Within r²SCAN on r²SCAN+rVV10 geometries, reacted trisilylamine (split into H3NSi3 (on Ta) and 6 × H (on Ta)) on clean (110) surface of tantalum (coverage 0.81 per nm²) (remark: other products may be lower) is found to have an adsorbate-modified work function of 4.46 eV. Within r²SCAN on r²SCAN+rVV10 geometries, reacted BuPO3H2 (split into C4H10O3P (on Mo) and H (on O)) on O-covered Mo(110) (0.50 ML, threefold sites, 2×1) (coverage 0.55 per nm²) (remark: other products may be lower) is found to have an adsorbate-modified work function of 4.57 eV. Within r²SCAN on r²SCAN+rVV10 geometries, reacted Si2Cl6 (split into Cl3Si (on Pd), 2 × Cl (on Pd) and ClSi (on Pd)) on clean (111) surface of palladium (coverage 0.95 per nm²) (remark: other products may be lower) is found to have an adsorbate-modified work function of 5.59 eV. Within r²SCAN on r²SCAN+rVV10 geometries, reacted SF6 (split into F3S (with no bond to the surface) and 3 × F (on Cu)) on clean (100) surface of copper (coverage 0.99 per nm²) (remark: other products may be lower) is found to have an adsorbate-modified work function of 4.62 eV. Within r²SCAN on r²SCAN+rVV10 geometries, reacted Cl2 (split into 2 × Cl (on Pt)) on clean (111) surface of platinum (coverage 0.94 per nm²) (remark: other products may be lower) is found to have an adsorbate-modified work function of 5.52 eV. Within r²SCAN on r²SCAN+rVV10 geometries, the adsorbed product of the step O-H* + SiH3(NiPr2) → O-SiH3* + HNiPr2 on TiN(111) covered by 2/3 ML O + 1/3 ML OH, both on the N sites that continue the bulk lattice (coverage 1.08 per nm²) (remark: an idealized termination; the product may have lower forms) is found to have an adsorbate-modified work function of 3.71 eV. Reacted MeSH (split into CH3S (on Rh) and H (on Rh)) on bare Rh(111) (coverage 1.01 per nm²) was studied in r²SCAN on r²SCAN+rVV10 geometries (remark: other products may be lower), where its adsorbate-modified work function equals 4.26 eV.